DFT results

r²SCAN run on LiSr2RuO6 [I4/m, no. 87] finished: density of states within about 0.2 eV of the Fermi level = 0.370 states/eV per atom, spin polarisation near the Fermi level = 93.96 %, shear modulus (Hill average) = 38.25 GPa, Young's modulus (Hill average) = 101.8 GPa, elastic constant C11 = 179.8 GPa, elastic constant C12 = 48.56 GPa
LDA run on FeCo2Ga [P4/mmm, no. 123] (remark: doubtful) finished: magnetocrystalline anisotropy (positive for an easy axis) = -0.066 meV/atom, magnetocrystalline anisotropy per volume (positive for an easy axis) = -0.973 MJ/m³